compound; space group; case; theory; remark; result
TaWMo4P6; Pmm2; -1.6% biaxial strain in the (010) plane; PET-MAD-S 1.6 (machine-learned potential); -; "total energy per atom referenced to zero strain 7.465 meV/atom; average in-plane stress (tensile positive) -5.232 GPa"
Ba₂ZrSnO₆; P4/mmm; uniaxial strain ∥ [001]: +3%; PET-MAD-S 1.6 (machine-learned potential); -; "total energy per atom referenced to zero strain 10.04 meV/atom; uniaxial normal stress (compression negative) 7.062 GPa"
zinc oxide; -; uniaxial strain ∥ [0001]: +1%; GGA-PBE; -; "total energy per atom referenced to zero strain 0.503 meV/atom; uniaxial normal stress (compression negative) 1.439 GPa"
Al₆PAs₃Sb₂; Pmm2; uniaxial strain ∥ [010]: +2.4%; MACE-MPA-0+D3(BJ) (machine-learned potential); -; "total energy per atom referenced to zero strain 3.462 meV/atom; uniaxial normal stress (compression negative) 1.909 GPa"
InGaNAs; P3m1; +3% uniaxial strain along [0001]; PET-MAD-S 1.6 (machine-learned potential); -; "total energy per atom referenced to zero strain 8.200 meV/atom; uniaxial normal stress (compression negative) 4.596 GPa"
Al₂AsSb; R3m; (0001) biaxial strain, ε = +1.6%; r²SCAN; doubtful: it includes the strain energy of another functional's geometry; total energy per atom referenced to zero strain 11.87 meV/atom
ThRu3Si2; P6/mmm; +2% biaxial strain in the (11-20) plane; GGA-PBEsol; doubtful; total energy per atom referenced to zero strain 14.62 meV/atom
CaNi₄O₈; R3̄m; -3.6% (0001) biaxial strain, out-of-plane dimension fixed; CHGNet 0.3.0 (machine-learned potential); -; "total energy per atom referenced to zero strain 14.85 meV/atom; average in-plane stress (tensile positive) -4.998 GPa"